Calculated properties

Q: What does GGA-PBEsol give for Ba2ZrSnO6 (Fm-3m) (at 2 GPa) (remark: without LO-TO splitting)?
A: The highest phonon wavenumber at q = 0 (without LO–TO splitting) is 782 cm-1.